A surface Si atom (bonded to 3 N, and to Cl of the adsorbate; 0.4 Å above the adsorbate-free surface's top heavy atom) beside reacted HCl (split into Cl (on Si) and H (on N)) on bare β-Si₃N₄ (101̄0) surface (at a coverage of 0.76/nm²) was studied in HSE06 ΔSCF on r2SCAN+rVV10 geometries (remark: its lab check passed, but had no case like this; other products may be lower), where its Si 2p3/2 binding energy (referenced to the vacuum level of the adsorbate-free surface, calibrated to one measured line) equals 108.16 eV and its Si 2p3/2 core-level shift with respect to the substrate line equals 0.72 eV.
A Si atom (in CH3Cl2Si; bonded to C and 2 Cl, and to O of the surface) of reacted SiMeCl3 (split into CH3Cl2Si (on O) and Cl (on Hf)) on HfO₂ (amorphous, 6.7 surface OH per nm²) (at a coverage of 0.84/nm²) was studied in HSE06 ΔSCF on r2SCAN+rVV10 geometries (remark: its lab check passed, but had no case like this; one small patch, and a learned potential made the glass; other products may be lower), where its Si 2p3/2 binding energy (referenced to the vacuum level of the adsorbate-free surface, calibrated to one measured line) equals 107.37 eV.